amorphous In-Ga oxide (In:Ga = 1:2), O atom (of a hydroxyl; neighbours In at 2.16 Å (which has 6 O), In at 2.20 Å (5 O), Ga at 2.26 Å (6 O); H at 0.989 Å; 0.99 Å from the defect) at interstitial H (charge +1; as a hydroxyl; nearest metals Ga at 2.3 Å, In at 2.5 Å, In at 2.5 Å, Ga at 2.7 Å and Ga at 2.9 Å) by LAK with a full core hole on r2SCAN geometries (remark: such values missed their lab check; a learned potential made the glass) → O K-edge XAS onset shift vs. the same atom in the defect-free structure 1.57 eV, O K-edge XANES centroid shift (same atom, with defect minus without) 0.73 eV